| Compound | Case | Theory | Remark | Result |
|---|---|---|---|---|
| W substituting for Al at the Σ5 (310)[001] symmetric tilt grain boundary in CsCl-type RhAl | substituting on the most open Al site, one solute atom per 0.84 nm² | r²SCAN | not checked against measurements | segregation energy E_seg (zero: solute substituting in bulk RhAl, negative: bound) -1.47 eV |
| Si-for-Al substitution at the coincidence-site-lattice interface of RhAl(110) with O-terminated α-quartz SiO2(0001) | interfacial solute density of one atom per 1.25 nm², 10:6 surface cells in coincidence at 0°, SiO2 side strained by 0.9% and -1.1% | r²SCAN | not checked against measurements; an idealized interface, with no sites tried inside the SiO2; the partner has distorted | solute segregation energy to the energetically preferred site from a substitutional site in bulk RhAl (negative if bound) -0.85 eV |